Within DFT (r2SCAN), S at the Σ13 (431)[-111] symmetric tilt grain boundary in fcc Cu (substituting for Cu on the boundary plane, one solute atom per 0.98 nm²) (remark: this method missed its lab check) is found to have a segregation energy ΔE_seg from a bulk Cu substitutional site (negative if bound) of -1.09 eV.